DFT results

additional He atom in a-WN, in one cell, at the most stable site, with nearby atoms N 2.18, N 2.20, N 2.40, W 2.68, W 2.81, W 2.93, W 3.00, W 3.01, W 3.07, W 3.10, W 3.28, W 3.40 Å away / DFT (r2SCAN) (remark: a learned potential made the glass) / lowest of the three He vibrational frequencies with host atoms fixed: 206 cm^-1 / second-highest of the three vibrational frequencies of He in the frozen host: 400 cm^-1 / ν$_{max}$ of the three He modes (host fixed): 661 cm^-1